Computed values

With DFT-PBEsol, we obtain for titanium substituting for Co at the Σ3 (112)[11̄0] symmetric tilt grain boundary in fluorite CoSi₂ (0.96 solute atoms per nm²) (remark: not checked against measurements) a segregation energy at the most favourable site relative to the corresponding bulk CoSi₂ site, negative if bound of -0.52 eV.